Calculated properties

Task: estimate the LDA result for Zr2S3 (C2/m) (-2.25% uniaxial strain along [100]).
Answer: reflectance at 589 nm 28.33 %, refractive index at 589 nm 1.900, extinction coefficient at 589 nm 1.481, refractive index at 193 nm 2.139 and extinction coefficient at 193 nm 2.046

Q: What does PBEsol give for Cr<sub>2</sub>GaC MAX phase (-2% biaxial strain in the (0001) plane)?
A: The reflectance at 589 nm is 47.17 %, the refractive index at 589 nm is 4.309, the extinction coefficient at 589 nm is 2.107, the refractive index at 193 nm is 1.640 and the extinction coefficient at 193 nm is 3.325.